DFT results

compound  space group  functional  result
SmZnPO  R-3m  r2SCAN  Bader volume averaged over Sm sites 16.5 Å³; Bader volume averaged over Zn sites 13.2 Å³; Bader volume averaged over P sites 24.6 Å³; Bader volume averaged over O sites 14.6 Å³
Sr$_{12}$Co$_{10}$O$_{27}$  P1  r²SCAN+U shifted to the HSE06 gap  calculated optical absorption onset relative to E$_g$ 0.20 eV; direct absorption edge (α = 10 μm⁻¹) 3.43 eV; absorption coefficient at 589 nm from direct transitions 0.00 per μm; maximum theoretical PV efficiency for a 0.5-micrometer-thick absorber (direct absorption only) 10.3 %